CaHfTeO6 (P-31c) | r2SCAN | occupation n_5d per Hf atom: 1.6 | centre of gravity of the occupied Hf 5d states with respect to the top of the valence band: -2.80 eV | occupation n_5s per Te atom: 0.7 | centre of gravity of the occupied Te 5s states with respect to the top of the valence band: -8.63 eV | occupation n_5p per Te atom: 1.2 | centre of gravity of the occupied Te 5p states with respect to the top of the valence band: -4.86 eV
C14H28CoN2O12 (P-1) | r2SCAN+U+rVV10 | valence band effective density of states N_v at room temperature: 3.8e+20 per cm³ | VB1–VB2 splitting in the spin channel of the VBM: 0.48 eV | energy distance to the opposite-spin VBM: 0.12 eV